First-principles data

| Formula | Space group | System | Method | Remark | Result |
|---|---|---|---|---|---|
| rupture of the Si–N bond of Si(OH)3-NHSi(OH)3 (a molecular model of silicon nitride) by the OH⁻ anion together with the N(CH3)4⁺ cation in water | - | associative route in 1 M pre-associated etchant with 3 extra explicit solvent waters | ωB97M-V/SMD//B3LYP-D4 | this method missed its lab check | Gibbs free energy of association of the separated reactants into the reactant complex at 25 °C -30.3 kJ mol⁻¹; ΔG‡(TS1) vs. separated reactants (Si–O formation + H transfer, 25 °C) 14.1 kJ mol⁻¹; relative Gibbs energy of intermediate 1 (adduct, 25 °C, separated reactants = 0) 1.5 kJ mol⁻¹; G(TS2) − G(separated reactants) for H transfer at 25 °C 25.0 kJ mol⁻¹; Gibbs free energy of the second intermediate (adduct) relative to the separated reactants at 25 °C -25.7 kJ mol⁻¹; free energy of the third transition state (Si-N bond breaking) with respect to the isolated reactants at 25 °C -19.8 kJ mol⁻¹ |
| zinc blende AlN with Fe on 8.33% of the cation sites | - | stress-free, one quasi-random Al44Fe4N48 cell | DFT (LDA) | not checked against measurements | energy referenced to the wurtzite polymorph 34.3 meV per formula unit |
| rhombohedral BTO | - | Rh_Ba defect | DFT-HSE06 | less sure for a partly filled d or f shell; the host's gap is unsure | (3+/2+) thermodynamic transition level above the valence band edge 0.46 eV; (3+/2+) thermodynamic transition level below the conduction band edge 3.70 eV; (2+/+) thermodynamic transition level above the valence band edge 0.92 eV; (2+/+) thermodynamic transition level below the conduction band edge 3.23 eV; (+/0) thermodynamic transition level above the valence band edge 2.38 eV; (+/0) thermodynamic transition level below the conduction band edge 1.78 eV |
| Ga-Zn-O in the amorphous phase (Ga:Zn at. ratio 5:1) | - | Zn atom (neighbours O at 1.88, 1.91, 2.01 and 2.31 Å; nearest metal Ga at 2.89 Å; 2.7 Å from the defect) at interstitial H (charge +1; as a hydroxyl; nearest metals Ga at 2.4 Å, Ga at 2.4 Å, Ga at 2.6 Å, Zn at 2.7 Å and Zn at 3.1 Å) | DFT-r2SCAN | such values missed their lab check; a learned potential made the glass; the sign means little, as η is near 1 | ⁶⁷Zn NMR quadrupolar coupling parameter C_Q -38.0 MHz; asymmetry ηQ of the quadrupole coupling tensor 0.98 |
| second intermediate on the aqueous F⁻ pathway for breaking the Si-N bond of the Si(OH)3-N(CH3)SiH3 cluster representing SiCN | - | 3 further explicit waters, etchant at 1 mol/L, associative path; at this point: adduct | B3LYP-D4/C-PCM | - | length of the Si–N bond to the leaving group 2.048 Å; new-bond length d(Si–F) 1.708 Å; angle θ between the newly formed bond and the bond to the leaving group (LG) 175 deg |
| non-crystalline Ga2O3 | - | H on metal at an O vacancy holding one H (charge -1; with two electrons trapped on metals) | LAK on r²SCAN geometries | such values missed their lab check, which had only other elements; a learned potential made the glass; some sites aren't minima in HSE06; some sites include a lasting rearrangement of the glass | mean magnitude of the ²H quadrupolar coupling constant C_Q over 27 sites 0.079 MHz; minimum magnitude of the ²H quadrupolar coupling constant C_Q over 27 sites 0.057 MHz; ²H C_Q magnitude (max. of 27 sites) 0.105 MHz; 1σ width of the distribution of ²H quadrupolar coupling (C_Q) magnitudes over 27 sites 0.012 MHz; mean absolute value of C_Q(H-2) over the 11 sites bonded to 1 Ga 0.083 MHz; mean absolute value of C_Q(H-2) over the 16 sites bonded to 2 Ga 0.077 MHz |
| rearranged form of amorphous HfO2 with F, then modified (O replaced by 2 F: 1.7 per nm²) | - | recoil ejection of HfF from the surface, single trajectory, 18.64 eV kick to the whole HfF group along the outward normal (5 Hf-O and 2 Hf-F surface bonds, Hf 3.35 Å below the topmost atom), 1.19 nm² cell at 0 K, fragment taken as the kicked atoms with the ligands they carried, less any lost on the way | r²SCAN molecular dynamics | may be off, as the trajectory didn't conserve energy well; a learned potential made the glass | retarding force on the leaving fragment at 119.86 fs 2.84 eV/Å; retarding force on the leaving fragment at 146.58 fs -0.86 eV/Å; retarding force on the leaving fragment at 176.03 fs 1.26 eV/Å; retarding force on the leaving fragment at 203.44 fs 0.46 eV/Å; retarding force on the leaving fragment at 235.34 fs 0.44 eV/Å; retarding force on the leaving fragment at 267.12 fs -2.46 eV/Å |
| zinc blende gallium phosphide | No. 216 | Ga_P defect, charge 0, spin 1, about C3v symmetry, nucleus: P with 4 Ga at 2.33 to 2.36 Å, 4.0 Å from the atom with the most spin, mean of 3 alike | DFT-HSE06 | the ground state is unsure; the isotropic part lacks core polarization | ³¹P principal hyperfine coupling constant (smallest in magnitude) 1.09 MHz; ³¹P A-tensor principal component of second-largest magnitude 2.58 MHz; strongest principal phosphorus-31 hyperfine coupling 15.2 MHz |